DFT results

Fe9CoPtPd (Pm, #6) by DFT-LDA → density of states within about 0.4 eV of the Fermi level 0.890 states/eV per atom, spin polarisation near the Fermi level -40.59 %, largest spin moment on one atom 2.716 μB